Calculated properties

Formula  Space group  Theory  Remark  Directional harmonic mean hole mass ⟨1/m_h*⟩⁻¹ [m_0]
Sb₂ScAlO₆  R3m  AM05  doubtful  2.994
CsMgRhCl₆  P312  r2SCAN  doubtful  5.088
Li₂ZnSnSTe₃  Cm  r2SCAN+SOC  doubtful  0.411
Ba2AlVO6  Fm-3m  N12  doubtful  1.310
CaH₂CdO₂Cl₂  P3m1  PBEsol  doubtful  1.682
BaAgAuSiSe4  C2  PBEsol+D3  -  0.368
HgSc₂SeTe₃  P1  optPBE-vdW  -  1.668
CsSbCl₆  R-3  mBEEF  doubtful  7.318
Be₂CuAlS₄  I-42m  PBEsol  doubtful  0.686
LiAsSe₂  R3m  TASK  -  0.487
Mg₄HgZnO₆  C2/m  r2SCAN+D3(BJ)-ATM  doubtful  3.401
Rb₂AuBr  R-3m  SG4  -  3.236
Mg₂Sn₂P₃As  C2  LDA  -  0.227
ZrPtO₄  I4₁md  r2SCAN  -  1.581
BaMoPO₆  P312  HSE06  not the ground state; doubtful  2.680
AlPbO₃  P-31m  LAK  -  0.198